{"compound": "zinc blende AlN co-doped with 8.33% Zn and 4.17% V on the cation sites", "system": "stress-free, one quasi-random Al42Zn4V2N48 cell", "method": "LDA", "remark": "not checked against measurements", "unit-cell dimension a [Å]": 4.362}
{"compound": "one tungsten atom on an unsupported hexagonal BN monolayer with a 21.8° tilt boundary of five- and seven-membered rings, with N-N bonds", "system": "at the transition state for passing through", "method": "r²SCAN+rVV10", "remark": "the highest hop lies on one face, not in the crossing", "energy penalty for distorting the sheet [eV]": 1.55}
{"compound": "the reaction Sc(N(CH3)2)* → Sc(CH3NCH2)* + H* on Al/Sc-terminated Al3Sc(111)", "method": "harmonic transition-state theory on optB88-vdW//rev-vdW-DF2", "remark": "the same calculation in rev-vdW-DF2 missed its lab check on barriers", "log₁₀ of the forward rate constant kf (s⁻¹) at 200 °C": 4.6, "log₁₀ of the forward rate constant kf (s⁻¹) at 300 °C": 6.1, "log₁₀ of the forward rate constant kf (s⁻¹) at 400 °C": 7.1, "300 °C reverse rate constant per site at unit coverages, log10(k/s⁻¹)": 5.0}
{"compound": "bare W(110)", "system": "HfCl4 adsorbed, 1.13 nm² cell", "method": "RPBE//r²SCAN+rVV10", "remark": "not checked against measurements", "molecular adsorption energy (negative if bound) [eV]": -1.12}
{"compound": "Ge4Se3S", "space_group": "P-1, #2", "system": "F substitutional on Se, an ordered alloy, on the 2i site with 3 Ge neighbours at a mean 2.57 Å", "method": "DD-RSH-CAM", "remark": "this method missed its lab check", "transition level (+1/−1) above Ev [eV]": 0.93, "transition level (+1/−1) below Ec [eV]": 0.49}
{"compound": "MoOCl4(ads) → MoCl4(ads) + O(ads) on Mo(110) at a Cl precoverage of 5.3 nm⁻²", "system": "1.12 nm² cell", "method": "harmonic transition-state theory on RPBE//rev-vdW-DF2", "remark": "the saddle has no imaginary mode on a rigid slab; the layer rearranges into a higher form than its reference, and a lower one may exist; the barrier may be too low, as DFT didn't follow the whole path", "log10 of the unblocked reaction probability per gas-surface encounter at 300 °C (no blocking by the layer)": 0.0}
{"compound": "amorphous In-Ga-Zn oxide (In:Ga:Zn = 2:1:1)", "system": "In atom (neighbours O at 2.00, 2.07, 2.12, 2.16 and 2.39 Å; nearest metal In at 3.19 Å; 2.89 Å from the defect) at interstitial H (charge 0; as H on metal; nearest metals Ga at 1.9 Å, Zn at 2.6 Å, Ga at 2.7 Å, Ga at 2.8 Å and In at 2.9 Å)", "method": "LAK on r²SCAN geometries", "remark": "a learned potential made the glass; this form is never the stable one in HSE06", "atomic s spin population ρs in the PAW sphere [electrons]": -0.001, "spin-up minus spin-down p occupancy of the atom's PAW sphere [electrons]": -0.002, "d-projected spin population within the atomic PAW sphere [electrons]": 0.000}
{"compound": "diffusion of the Al vacancy along the Σ3 (111)[1-10] symmetric tilt grain boundary in CsCl-type RhAl", "method": "GGA-PBEsol", "remark": "not checked against measurements", "segregation energy referenced to the identical defect in bulk RhAl (negative values favor segregation) [eV]": -0.93}